Calculated properties

Within r²SCAN, tantalum at the [11̄0] tilt Σ3 (111) symmetric coincidence-site-lattice grain boundary in BCC W (solute coverage of one atom per 0.70 nm²) (remark: only its sign was checked against measurements) is found to have a Rice-Wang change in the work of separation per solute atom (negative if embrittling) (solute at its most stable site on either fracture surface) of 0.07 eV and a change in the work of separation per area (solute at its most stable site on either fracture surface) of 0.02 J/m².
Within HISS, interstitial O near the interface of amorphous ZrO2 on amorphous SiO2 (0.6 Å into the amorphous ZrO2 from interface 1, bonded to 2 O at charge +2, bonded to 2 Si + 1 Zr at charge -2) (remark: one site in one model; includes a wider rearrangement of the stack; the defect moves or rebonds away from this site; not converged with the cell's size; an unsure charge correction; its depth differs with its charge; the same calculation in HSE06 missed its lab check) is found to have a transition level above valence band of amorphous ZrO2 (+1/-2) of 2.12 eV.
The band of the umbrella of SiH3 bonded to Ge (mixed with the umbrella of SiH3 bonded to Si; one mode per cell) at the reacting site after the step Si2H6(g) → SiH3* + SiH3* (at two bonded surface atoms (bare Si and bare Ge)) on otherwise hydrogen-covered silicon (110) face (1.3 nm² surface cell) was studied in GGA-PBEsol (remark: not checked against measurements; the product may have lower forms), where its infrared intensity (per cell, field normal to the surface) equals 2.5 km/mol.
The reaction N2H4 → NHNH2* + H* (dissociative adsorption) on unpassivated InP(110) surface (1.47 nm² supercell) was studied in rev-vdW-DF2//r2SCAN+rVV10 (remark: r2SCAN+rVV10 missed its lab check on barriers), where its activation barrier (from the adsorbed state) equals 1.48 eV, its transition-state energy (relative to the separated reactants) equals 0.28 eV and its reverse barrier equals 0.82 eV.
The etch step (*N)2(*NH)SiF + HCl(g) → (*N)(*NH)SiClF + *NH (HCl breaking the Si-N back bond (to *N)) on β-Si3N4(0001) with 6.0 NH2 and 6.0 NH per nm² (1.50 nm² cell) was studied in ωB97M-V//r2SCAN+rVV10 (remark: not checked against measurements; a proton is already shared or passed in the adsorbed state), where its adsorption energy before reaction (negative if bound) equals -1.00 eV.
an extra Rh atom in amorphous Nb2O5 (charge -1, Fermi level at mid-gap, mean over cells' lowest sites) was studied in HSE06 on r2SCAN geometries (remark: not checked against measurements; a learned potential made the glass; the glass settled further in some cells), where its solution energy (against a free Rh atom) equals -1.18 eV.
Within RPBE//rev-vdW-DF2, the reaction Mo(N(CH3)2)4* → Mo(CH3NCH2)(N(CH3)2)3* + H* on Si-terminated Mo5Si3(110) (remark: this method puts whole depositions too far uphill) is found to have a reaction energy (each species adsorbed separately) of 0.35 eV.
Within RPBE//rev-vdW-DF2, the reaction SiH3N(CH3)2* → SiH2N(CH3)2* + H* on Si-terminated IrSi(011) (axes b < a < c) precovered with 2.5 CH2CHCH2 per nm² (1.57 nm² cell) (remark: the layer rearranges into a higher form than its reference, and a lower one may exist; it may split as it lands; the reactant is unbound in this method, so this means little) is found to have an activation barrier from the adsorbed reactant of 0.19 eV.
Hf-site Pd in monoclinic HfO₂ [P2₁/c, No. 14] (charge +2, spin 1, about C1 symmetry, nucleus: O with 3 Hf at 2.06 to 2.12 Å, 4.68 Å from the atom with the most spin) was studied in r2SCAN on HSE06 geometries, where its quadrupole coupling eQVzz/h of ¹⁷O equals -1.14 MHz and its net spin on the atom (in its Voronoi cell) equals 0.113 electrons.
The reaction SiH2Cl2(g) → SiHCl2* + H* (dissociative adsorption; SiHCl2 goes to the Ge atom and H to the Ga atom) at the two atoms of one dimer (bare Ge and bare Ga) on clean germanium (001) surface with a 2×1 reconstruction (2.56 nm² supercell) was studied in HSE06-D3(BJ)//r2SCAN+rVV10 (remark: not checked against measurements), where its adsorption energy before reaction (negative if bound) equals -0.77 eV and its reaction energy (from the separated reactants to the product) equals -1.29 eV.
Within RPBE//rev-vdW-DF2, SiHCl₂/PtSi(011) (b < a < c setting, Si-terminated) with 17.7 Pt/nm² preadsorbed (supercell area of 1.58 nm²) (remark: the same calculation in rev-vdW-DF2 missed its lab check on clean surfaces; an adsorbed state may be short-lived) is found to have a formation energy (against HCl(g), SiH4(g) and H2(g)) of -2.06 eV and a change in adsorption energy from the clean surface (positive if weaker) of -0.14 eV.
Within r²SCAN, Zn-site Pd in wurtzite ZnO (global-minimum configuration found for each charge state) (remark: not checked against measurements) is found to have a relaxation volume (charge +1, Fermi level at the valence band top) of 7.1 Å³, a relaxation volume (charge +1, Fermi level at the conduction band bottom) of 8.7 Å³, a slope of the formation energy with tensile biaxial strain in the (001) plane (charge +1, Fermi level at the valence band top) of -82 meV/% and a slope of the formation energy with tensile strain under uniaxial stress along [100] (charge +1, Fermi level at the valence band top) of -21 meV/%.